First-principles data

Crystal  System  Functional  Remark  Result
gaseous LuBr2  name: lutetium dibromide  B2GP-PLYP-D3(BJ)//ωB97X-D3(BJ)  not checked against measurements  vertical ionization energy 7.03 eV; adiabatic ionisation potential (AIP) 6.92 eV; vertical electron affinity 1.60 eV; adiabatic electron affinity EA_ad 1.81 eV; anion VDE 1.86 eV
amorphous InGaZnO_x (In/Ga/Zn molar ratio 2/2/1)  O atom (bonded to 2 In and 1 Ga at 1.81 to 2.17 Å), pristine, quenched model 3  r2SCAN  such values missed their lab check; a learned potential made the glass  ¹⁷O quadrupolar coupling constant C_Q 4.13 MHz; asymmetry parameter η of the electric field gradient tensor 0.73
a-SiO2 with a surface OH coverage of 4.1 per nm²  inhibitor layer of (dimethylamino)dimethyl(3,3,3-trifluoropropyl)silane (bound by SiMe2(C2H4CF3)(NMe2) + H* → SiC5H10F3* + C2H7N), 1.45 nm² periodic slab model  rev-vdW-DF2//r2SCAN+rVV10  r2SCAN+rVV10 missed its lab check on layers' densities and losses; one patch of a glass that a learned potential made; the slab has a lower form  saturation packing density, limited by available sites or by a loss of over 0.5 eV in energy gain relative to the first molecule 2.1 molecules per nm²
the gas-phase dissociative ionization e⁻ + SnMe2(OMe)2 → SnMe(OMe)2 + CH3⁺ + 2 e⁻  -  B2GP-PLYP-D3(BJ)//ωB97X-D3(BJ)  not checked against measurements  reaction threshold energy from thermochemistry at 0 K 12.61 eV
polar Pca2₁ phase of ZrO2 with 6.25 cat.% Al and compensating vacancies on 1.56% of O sites  (001)-oriented film at -3% biaxial strain, single Zr30Al2O63 special quasirandom structure  r2SCAN  not checked against measurements  a 5.118 Å; cell parameter b 4.903 Å; c 5.176 Å
initially bare Pt(111), after adsorbing 22.5 H per nm²  0.80 nm² cell  r2SCAN+rVV10  a rebuilt layer, which a real surface needn't reach; from a provisional projection; r2SCAN+rVV10's magnetism here may be an artefact  mean ICOHP before the modification step for the back bonds to platinum that remain intact, at a lifted surface platinum atom bonded to 6 of the added hydrogen atoms -1.17 eV; ICOHP_avg of the unbroken back bonds to Pt following modification (raised surface Pt bearing 6 added H) -0.67 eV
antipolar Pbca-ZrO2 with 3.12% of the host cations replaced by magnesium and 1.56% of the oxygen sites left vacant to compensate  coherent with the (001) plane of the polar phase at +3% biaxial strain, in its own most stable orientation, one SQS supercell (Zr31MgO63)  PBEsol  not checked against measurements  calculated Eg (counting any defect levels) 3.60 eV
gas-phase reaction V(NEtMe)4 → VH(NEtMe)3 + MeN=CHMe  -  r2SCAN-D4//PBE0-D3(BJ)  not checked against measurements  enthalpy of activation at 298 K (one step) 192.3 kJ/mol